K2NbF7 [P21/c, No. 14] was studied in DFT-r2SCAN, where its rms displacement at 298 K (F, a) equals 0.171 Å, its rms displacement at 298 K (F, b) equals 0.170 Å and its rms displacement at 298 K (F, c) equals 0.168 Å. Within DFT-r2SCAN, Ba4Ta2WO12 [R3m, No. 160] is found to have a rms displacement at 298 K (Ba, c) of 0.084 Å, a rms displacement at 298 K (Ba, perpendicular to c) of 0.081 Å, a rms displacement at 298 K (Ta, c) of 0.057 Å, a rms displacement at 298 K (Ta, perpendicular to c) of 0.059 Å, a rms displacement at 298 K (W, c) of 0.057 Å and a rms displacement at 298 K (W, perpendicular to c) of 0.065 Å. LaSb3O9 [Cmcm, No. 63] was studied in DFT-r2SCAN, where its rms displacement at 298 K (La, a) equals 0.108 Å, its rms displacement at 298 K (La, b) equals 0.073 Å, its rms displacement at 298 K (La, c) equals 0.063 Å, its rms displacement at 298 K (Sb, a) equals 0.056 Å, its rms displacement at 298 K (Sb, b) equals 0.054 Å and its rms displacement at 298 K (Sb, c) equals 0.055 Å. MgMnSiO5 [P-1, No. 2] was studied in r²SCAN+U, where its rms displacement at 298 K (Si, a) equals 0.057 Å, its rms displacement at 298 K (Si, b) equals 0.056 Å, its rms displacement at 298 K (Si, c) equals 0.060 Å, its rms displacement at 298 K (O, a) equals 0.071 Å, its rms displacement at 298 K (O, b) equals 0.073 Å and its rms displacement at 298 K (O, c) equals 0.076 Å. Within r²SCAN+U, ZrTaVO6 [P42nm, No. 102] is found to have a rms displacement at 298 K (O, c) of 0.074 Å and a rms displacement at 298 K (O, perpendicular to c) of 0.080 Å. Within DFT-r2SCAN, Y3(BO3)S3 [P-1] is found to have a rms displacement at 298 K (Y, a) of 0.075 Å, a rms displacement at 298 K (Y, b) of 0.077 Å, a rms displacement at 298 K (Y, c) of 0.079 Å, a rms displacement at 298 K (B, a) of 0.080 Å, a rms displacement at 298 K (B, b) of 0.076 Å and a rms displacement at 298 K (B, c) of 0.078 Å. C2H3K2O5P [P21/c, No. 14] was studied in r²SCAN+rVV10, where its rms displacement at 298 K (C, a) equals 0.114 Å, its rms displacement at 298 K (C, b) equals 0.117 Å, its rms displacement at 298 K (C, c) equals 0.124 Å, its rms displacement at 298 K (P, a) equals 0.103 Å, its rms displacement at 298 K (P, b) equals 0.109 Å and its rms displacement at 298 K (P, c) equals 0.121 Å. Within DFT-r2SCAN, Na2TiO3 [C2/c, No. 15] is found to have a rms displacement at 298 K (O, a) of 0.082 Å, a rms displacement at 298 K (O, b) of 0.100 Å and a rms displacement at 298 K (O, c) of 0.086 Å. NiSeO3 [Pnma, No. 62] was studied in r²SCAN+U, where its rms displacement at 298 K (O, a) equals 0.083 Å, its rms displacement at 298 K (O, b) equals 0.077 Å and its rms displacement at 298 K (O, c) equals 0.076 Å. Fe5SiB2 [I4/mcm, No. 140] was studied in DFT-r2SCAN, where its rms displacement at 298 K (Fe, c) equals 0.063 Å, its rms displacement at 298 K (Fe, perpendicular to c) equals 0.061 Å, its rms displacement at 298 K (Si, c) equals 0.060 Å, its rms displacement at 298 K (Si, perpendicular to c) equals 0.062 Å, its rms displacement at 298 K (B, c) equals 0.072 Å and its rms displacement at 298 K (B, perpendicular to c) equals 0.066 Å. Within DFT-r2SCAN, ZrSiO4 [I41/amd, No. 141] is found to have a rms displacement at 298 K (Zr, c) of 0.050 Å, a rms displacement at 298 K (Zr, perpendicular to c) of 0.053 Å, a rms displacement at 298 K (Si, c) of 0.047 Å, a rms displacement at 298 K (Si, perpendicular to c) of 0.057 Å, a rms displacement at 298 K (O, c) of 0.064 Å and a rms displacement at 298 K (O, perpendicular to c) of 0.078 Å. Within DFT-r2SCAN, Ca3(BO3)As [P63/mmc, No. 194] is found to have a rms displacement at 298 K (O, c) of 0.107 Å and a rms displacement at 298 K (O, perpendicular to c) of 0.085 Å. Na5OsO6 [C2/m, No. 12] was studied in DFT-r2SCAN, where its rms displacement at 298 K (Na, a) equals 0.131 Å, its rms displacement at 298 K (Na, b) equals 0.100 Å, its rms displacement at 298 K (Na, c) equals 0.130 Å, its rms displacement at 298 K (Os, a) equals 0.065 Å, its rms displacement at 298 K (Os, b) equals 0.063 Å and its rms displacement at 298 K (Os, c) equals 0.066 Å. Within DFT-r2SCAN, MgAuF5 [P-1] is found to have a rms displacement at 298 K (F, a) of 0.137 Å, a rms displacement at 298 K (F, b) of 0.128 Å and a rms displacement at 298 K (F, c) of 0.134 Å. Within DFT-r2SCAN, K2Mg(SeO3)2 [R-3m, No. 166] is found to have a rms displacement at 298 K (O, c) of 0.116 Å and a rms displacement at 298 K (O, perpendicular to c) of 0.113 Å. Within DFT-r2SCAN, NbCoB2 [Pnma, No. 62] is found to have a rms displacement at 298 K (B, a) of 0.063 Å, a rms displacement at 298 K (B, b) of 0.059 Å and a rms displacement at 298 K (B, c) of 0.064 Å. Y4SnTe4 [C2/m, No. 12] was studied in r²SCAN+rVV10, where its rms displacement at 298 K (Y, a) equals 0.096 Å, its rms displacement at 298 K (Y, b) equals 0.091 Å, its rms displacement at 298 K (Y, c) equals 0.096 Å, its rms displacement at 298 K (Sn, a) equals 0.085 Å, its rms displacement at 298 K (Sn, b) equals 0.083 Å and its rms displacement at 298 K (Sn, c) equals 0.084 Å. Within DFT-r2SCAN, Ruddlesden–Popper NaLaTiO4 is found to have a rms displacement at 298 K (O, c) of 0.101 Å and a rms displacement at 298 K (O, perpendicular to c) of 0.104 Å. CaSnB2S6 [R-3] was studied in DFT-r2SCAN, where its rms displacement at 298 K (S, c) equals 0.148 Å and its rms displacement at 298 K (S, perpendicular to c) equals 0.106 Å. Within r²SCAN+rVV10, BaSrGaGeN [P21/m, No. 11] is found to have a rms displacement at 298 K (Ba, a) of 0.090 Å, a rms displacement at 298 K (Ba, b) of 0.101 Å, a rms displacement at 298 K (Ba, c) of 0.098 Å, a rms displacement at 298 K (Sr, a) of 0.110 Å, a rms displacement at 298 K (Sr, b) of 0.100 Å and a rms displacement at 298 K (Sr, c) of 0.095 Å. HTB-FeF3 [Cmcm, No. 63] was studied in r²SCAN+U, where its rms displacement at 298 K (Fe, a) equals 0.081 Å, its rms displacement at 298 K (Fe, b) equals 0.082 Å, its rms displacement at 298 K (Fe, c) equals 0.079 Å, its rms displacement at 298 K (F, a) equals 0.119 Å, its rms displacement at 298 K (F, b) equals 0.117 Å and its rms displacement at 298 K (F, c) equals 0.120 Å. Within DFT-r2SCAN, BaSeO4 [I41/a, No. 88] is found to have a rms displacement at 298 K (Ba, c) of 0.095 Å, a rms displacement at 298 K (Ba, perpendicular to c) of 0.119 Å, a rms displacement at 298 K (Se, c) of 0.098 Å, a rms displacement at 298 K (Se, perpendicular to c) of 0.100 Å, a rms displacement at 298 K (O, c) of 0.136 Å and a rms displacement at 298 K (O, perpendicular to c) of 0.144 Å. AgPN2 [I-42d, No. 122] was studied in DFT-r2SCAN, where its rms displacement at 298 K (Ag, c) equals 0.098 Å, its rms displacement at 298 K (Ag, perpendicular to c) equals 0.088 Å, its rms displacement at 298 K (P, c) equals 0.055 Å, its rms displacement at 298 K (P, perpendicular to c) equals 0.054 Å, its rms displacement at 298 K (N, c) equals 0.073 Å and its rms displacement at 298 K (N, perpendicular to c) equals 0.068 Å. Within r²SCAN+rVV10, Cs2IrBr4Cl2 [I4/mmm, No. 139] is found to have a rms displacement at 298 K (Cs, c) of 0.164 Å, a rms displacement at 298 K (Cs, perpendicular to c) of 0.173 Å, a rms displacement at 298 K (Ir, c) of 0.143 Å, a rms displacement at 298 K (Ir, perpendicular to c) of 0.147 Å, a rms displacement at 298 K (Br, c) of 0.174 Å and a rms displacement at 298 K (Br, perpendicular to c) of 0.158 Å. ordered CdTe0.25Se0.75 [Pmm2, No. 25] was studied in r²SCAN+rVV10, where its rms displacement at 298 K (Cd, a) equals 0.151 Å, its rms displacement at 298 K (Cd, b) equals 0.151 Å, its rms displacement at 298 K (Cd, c) equals 0.157 Å, its rms displacement at 298 K (Te, a) equals 0.136 Å, its rms displacement at 298 K (Te, b) equals 0.132 Å and its rms displacement at 298 K (Te, c) equals 0.139 Å. Within DFT-r2SCAN, Sr2YPtO6 [P21/c, No. 14] is found to have a rms displacement at 298 K (Sr, a) of 0.090 Å, a rms displacement at 298 K (Sr, b) of 0.093 Å, a rms displacement at 298 K (Sr, c) of 0.090 Å, a rms displacement at 298 K (Y, a) of 0.064 Å, a rms displacement at 298 K (Y, b) of 0.063 Å and a rms displacement at 298 K (Y, c) of 0.064 Å. Within DFT-r2SCAN, BaLa2CoS5 [I4/mcm] is found to have a rms displacement at 298 K (S, c) of 0.100 Å and a rms displacement at 298 K (S, perpendicular to c) of 0.104 Å. alpha-LaS2 [P21/c, No. 14] was studied in DFT-r2SCAN, where its rms displacement at 298 K (La, a) equals 0.086 Å, its rms displacement at 298 K (La, b) equals 0.083 Å, its rms displacement at 298 K (La, c) equals 0.081 Å, its rms displacement at 298 K (S, a) equals 0.088 Å, its rms displacement at 298 K (S, b) equals 0.097 Å and its rms displacement at 298 K (S, c) equals 0.092 Å. Within r²SCAN+U+rVV10, MoOCl3 [P21/c, No. 14] is found to have a rms displacement at 298 K (Cl, a) of 0.165 Å, a rms displacement at 298 K (Cl, b) of 0.167 Å and a rms displacement at 298 K (Cl, c) of 0.153 Å. Within DFT-r2SCAN, CuPtGaO4 [Imma, No. 74] is found to have a rms displacement at 298 K (Ga, a) of 0.062 Å, a rms displacement at 298 K (Ga, b) of 0.069 Å, a rms displacement at 298 K (Ga, c) of 0.065 Å, a rms displacement at 298 K (O, a) of 0.070 Å, a rms displacement at 298 K (O, b) of 0.069 Å and a rms displacement at 298 K (O, c) of 0.070 Å. Sr2MgP2 [Cmc21, No. 36] was studied in r²SCAN+rVV10, where its rms displacement at 298 K (Sr, a) equals 0.095 Å, its rms displacement at 298 K (Sr, b) equals 0.103 Å, its rms displacement at 298 K (Sr, c) equals 0.102 Å, its rms displacement at 298 K (Mg, a) equals 0.088 Å, its rms displacement at 298 K (Mg, b) equals 0.099 Å and its rms displacement at 298 K (Mg, c) equals 0.107 Å. Within DFT-r2SCAN, CaBi6O4(PO4)4 [P-1] is found to have a rms displacement at 298 K (Ca, a) of 0.131 Å, a rms displacement at 298 K (Ca, b) of 0.095 Å, a rms displacement at 298 K (Ca, c) of 0.119 Å, a rms displacement at 298 K (Bi, a) of 0.084 Å, a rms displacement at 298 K (Bi, b) of 0.084 Å and a rms displacement at 298 K (Bi, c) of 0.089 Å.